{"formula": "ReW3S4Se4", "sg": "R3m", "xc": "PBE+D3(BJ)", "formation energy referenced to the R3m phases of WSSe and ReSSe [meV atom⁻¹]": 5.018}